DFT results

Within r2SCAN, tetragonal PtSe(102) (P4_2/mmc, #131) (terminated by half a plane of Pt, with PtSe2 beneath, from the bulk band edges) is found to have an ionization potential of 5.5 eV. Within HSE06, F on O's site next to a vacancy of Zr in HfZrO4 (Pc) (an ordered alloy) (remark: F_O–v_Zr(+1) can rearrange into a lower defect; the host may rearrange around F_O–v_Zr(+1); the host may rearrange around F_O–v_Zr(0); F_O–v_Zr can rearrange into a lower defect) is found to have a transition level above valence band (+1/0) of 1.09 eV and a transition level below conduction band (+1/0) of 4.49 eV. Within r2SCAN, trigonal Cr6C2N(10-10) (P-31m, #162) (terminated by half a plane of Cr2N, with Cr2C beneath) is found to have an outer atoms move out from slab middle (Cr) of -0.15 Å and an outer atoms move out from slab middle (N) of -0.02 Å. Within r2SCAN with HSE06 band edges, Al on Zn's site in AgZn2AlSe4 (I-42m) (in the growth that favours it most) is found to have a formation energy with Fermi level at valence band top (charge +1) of -0.85 eV and a formation energy with Fermi level at valence band top (charge 0) of 1.34 eV. Sn on S's site in HfSnS3 (Pnma) (site 4c at 0.17 0.25 0.49) was studied in DD-RSH-CAM (remark: further charges may be stable), where its transition level above valence band (+1/0) equals 1.19 eV, its transition level below conduction band (+1/0) equals 0.63 eV, its transition level above valence band (0/-1) equals 1.25 eV, its transition level below conduction band (0/-1) equals 0.57 eV, its transition level above valence band (-1/-2) equals 1.44 eV and its transition level below conduction band (-1/-2) equals 0.39 eV. The (100) surface of CoTi2O2(PO4)2 (P21/c) (ending in half a plane of Co over O, from the bulk band edges) was studied in HSE06, where its electron affinity equals 3.9 eV. Within r2SCAN, the (v_Al + La_Al) complex in α-Al2O3 (R-3c, #167) (remark: La_Al–v_Al(-3) may not be converged; La_Al–v_Al can rearrange into a lower defect) is found to have a metastable transition level above valence band (-2/-3) of 1.76 eV. Within r2SCAN, hexagonal AlCr2TiC2 (P6_3/mmc, #194) is found to have a volume of 11 Å³ per atom. triclinic NaPTeO5(100) (P-1, #2) (TeO2-terminated, with O beneath) was studied in r2SCAN, where its surface energy equals 0.4 J/m². Within r2SCAN, tetragonal Cu2USi2(101) (I4/mmm, #139) (terminated by half a plane of U, with Cu beneath) is found to have a tensile surface stress averaged over directions of 0.7 N/m. Within r2SCAN, potassium interstitial migration in wurtzite AlN (singly positive) (remark: r2SCAN's barrier changed by +0.34 eV from the smaller supercell to the larger, so it may not be converged in the cell's size) is found to have a migration barrier (within the (0 0 1) plane) of 0.97 eV and a upper bound on the migration barrier (in all three dimensions) of 2.75 eV. Within r2SCAN+rVV10, the point defect v_Bi^× in monoclinic Bi3Co (P2_1/c, #14) (4e site (0.17, 0.1, 0.13), under Bi-rich conditions) is found to have a unrelaxed formation energy of 1.00 eV and a change of net moment of 0.3 μB. Within r2SCAN with HSE06 band edges, the point defect N_S in orthorhombic ZnCd2S3 (Imm2, #44) (Wyckoff site 2b, x = 0, y = 0.5, z = 0.72, growth conditions minimizing the defect formation energy) is found to have a formation energy with Fermi level in mid gap of 2.72 eV. Within r2SCAN, wurtzite MnSe(10-10) (MnSe-terminated, with MnSe beneath) is found to have a filled surface states above valence top of 0.57 eV and a tensile surface stress averaged over directions of 0.3 N/m. rhombohedral Zr5CN4(0001) (R-3m, #166) (N-terminated, with Zr, N and Zr beneath) was studied in r2SCAN, where its work function equals 6.0 eV. N on Te's site in AgZn2AlTe4 (I-42m) (in the growth that favours it most) was studied in r2SCAN+rVV10 with HSE06 band edges, where its formation energy with Fermi level in mid gap equals 3.10 eV. The point defect Ir_Y in rhombohedral IrY3O6 (R-3, #148) was studied in r2SCAN with HSE06 band edges, where its transition level above valence band (+1/0) equals 1.12 eV, its transition level below conduction band (+1/0) equals 2.73 eV, its transition level above valence band (0/-1) equals 1.12 eV, its transition level below conduction band (0/-1) equals 2.73 eV, its transition level above valence band (-1/-2) equals 1.95 eV and its transition level below conduction band (-1/-2) equals 1.91 eV. Within r2SCAN, the (001) surface of ZrIn (P4/mmm) (ending in Zr over In) is found to have a work function of 4.3 eV. Within r2SCAN, the (Sr_Zr + F_O) complex in monoclinic ZrO2 (P2_1/c, #14) is found to have a metastable transition level above valence band (0/-1) of 0.29 eV. Ca on Hf's site next to W on Hf's site in monoclinic HfO2 (P21/c) was studied in r2SCAN (remark: the host may rearrange around Ca_Hf–W_Hf(+2)), where its transition level above valence band (+2/0) equals -0.08 eV. Within r2SCAN, monoclinic Zr8C2N3(310) (C2/m, #12) (Zr-terminated, with half a plane of Zr and N beneath) is found to have a tensile surface stress averaged over directions of 1.0 N/m. The point defect Dy_Cd in monoclinic Cd2K3SbO6 (C2/m, #12) (in the growth environment that most promotes this defect) was studied in r2SCAN with HSE06 band edges, where its formation energy with Fermi level in mid gap equals -0.45 eV. Within r2SCAN+rVV10, rock salt LaAs is found to have a nearest neighbours (La–As) of 3.09 Å. Within HSE06, orthorhombic MgCaOS(100) (Pca2_1, #29) (Mg-terminated, with O beneath, from the bulk band edges) is found to have an electron affinity of 1.4 eV. Within r2SCAN, the (001) surface of SrCaZn2F8 (I-4) (ending in 2 F over SrZn, from the bulk band edges) is found to have an electron affinity of 2.8 eV. Sr4PdO6 (R-3c) was studied in r2SCAN, where its energy above hull equals 0.0 meV/atom, its cohesive energy equals 5.02 eV/atom and its density equals 5.65 g/cm³. Interstitial Se in MgCd3Se4 (P-43m) was studied in HSE06, where its transition level above valence band (+2/+1) equals 0.13 eV, its transition level below conduction band (+2/+1) equals 1.91 eV, its transition level above valence band (+1/0) equals 0.42 eV and its transition level below conduction band (+1/0) equals 1.62 eV. Within r2SCAN, a dilute Mo solute in rock salt YAs (remark: it replaces Y; with a chemical potential of -3.63 eV for the replaced atom) is found to have a heat of solution from its element of 0.95 eV. Within r2SCAN, tetragonal MoLa2O6(116) (I4_1/acd, #142) (O-terminated, with 2 O beneath) is found to have a filled surface states above valence top of 0.13 eV and a tensile surface stress averaged over directions of 1.5 N/m. triclinic Ga2MgTeSe3(001) (P1, #1) (terminated by half a plane of Ga, with Te beneath and, on the other side, terminated by half a plane of Ga, with 2 Se beneath) was studied in r2SCAN+rVV10, where its mean surface energy equals 0.77 J/m², its filled surface states above valence top equals 0.55 eV, its empty surface states below conduction bottom equals 0.80 eV and its mean tensile surface stress averaged over directions equals 0.6 N/m. half-Heusler PtErSb(311) (terminated by half a plane of Er, with Pt beneath and, on the other side, terminated by half a plane of Er, with Sb beneath) was studied in r2SCAN, where its mean surface energy equals 1.46 J/m² and its mean tensile surface stress averaged over directions equals 0.4 N/m. The (001) surface of Sc2Mg2CuAu2Zn (P-4m2) (ending in ScMg over CuAu) was studied in r2SCAN, where its work function equals 3.3 eV.